First-principles data

Task: estimate the OFR2 result for a neutral Sb-on-Ir antisite (next to 6 La and 3 Sb) in LaIrSb in P31m (27-atom cell, from the pure elements) (remark: doubtful: it includes the strain energy of another functional's geometry).
Answer: E_f 0.9 eV

Task: estimate the HSE06 result for a neutral Pt interstitial in CaPtGe in P31m (27-atom cell, from the pure elements) (remark: doubtful: it includes the strain energy of another functional's geometry).
Answer: E_f 0.5 eV

Task: estimate the PBEsol result for a neutral O vacancy (site 1 of 2) in TiVO3 in R32 (40-atom cell, from the pure elements) (remark: not the ground state).
Answer: E_f 5.7 eV

Task: estimate the r²SCAN result for neutral antisite molybdenum on the tungsten sublattice in cubic VWMoRu in F-43m (32-atom cell, from the pure elements).
Answer: E_f 0.0 eV

Q: What does mBEEF give for a neutral interstitial oxygen atom in monoclinic GeC in P2/m (32-atom cell, Ge-rich) (remark: doubtful: it includes the strain energy of another functional's geometry)?
A: The E_f is -2.4 eV.

Q: What does mBEEF give for a neutral Sb-on-In antisite in In2SbBi in P-4m2 (32-atom cell, from the pure elements) (remark: doubtful: it includes the strain energy of another functional's geometry)?
A: The E_f is 1.3 eV.

Q: What does PET-OMat-S (machine-learned potential) give for a neutral Si-on-Fe antisite in Fe2Si3 in P-3m1 (30-atom cell, Si-rich)?
A: The E_f is 0.5 eV.

Q: What does HSE06 give for a neutral palladium vacancy in tetragonal Mg3YPd4 in P4/mmm (32-atom cell, from the pure elements) (remark: doubtful: it includes the strain energy of another functional's geometry)?
A: The E_f is 1.9 eV.

Q: What does r2SCAN+SOC give for a neutral interstitial hydrogen atom in tetragonal Ba2Au4Zn3Ga in P-4m2 (30-atom cell, from the pure elements) (remark: doubtful: it includes the strain energy of another functional's geometry)?
A: The E_f is 0.1 eV.

Task: estimate the r²SCAN result for a neutral Si-on-Mn antisite (site 2 of 4) in Mn13Si3 in Pm-3m (32-atom cell, Si-rich) (remark: doubtful: it includes the strain energy of another functional's geometry).
Answer: E_f -2.8 eV

Task: estimate the r²SCAN result for a neutral Pt vacancy in Ca2PtPdSn4 in Amm2 (32-atom cell, from the pure elements).
Answer: E_f 2.1 eV

Q: What does MACE-MPA-0+D3(BJ) (machine-learned potential) give for a neutral cadmium vacancy (next to 1 S and 3 Se) in monoclinic ordered Mg0.5Cd0.5S0.5Se0.5 in Pm (32-atom cell, from the pure elements)?
A: The E_f is 2.5 eV.

Q: What does AM05 give for a neutral Te-on-Pb antisite (next to 3 S and 3 Te) in Pb4CdSTe4 in C2/m (30-atom cell, from the pure elements) (remark: doubtful: it includes the strain energy of another functional's geometry)?
A: The E_f is 1.6 eV.

Q: What does TM give for neutral antisite silver on the tellurium sublattice (next to 4 Ni) in tetragonal AgNi5Te8 in I-4m2 (28-atom cell, from the pure elements) (remark: doubtful: it includes the strain energy of another functional's geometry)?
A: The E_f is 1.8 eV.

Q: What does r2SCAN-L give for a neutral tantalum vacancy (site 2 of 2) in monoclinic HfTa4Nb2C7 in C2/m (28-atom cell, from the pure elements) (remark: doubtful: it includes the strain energy of another functional's geometry)?
A: The E_f is 4.0 eV.

Task: estimate the rVV10 result for a neutral sulfur vacancy (site 3 of 4) in monoclinic WSTe in Cm (24-atom cell, from the pure elements).
Answer: E_f 3.2 eV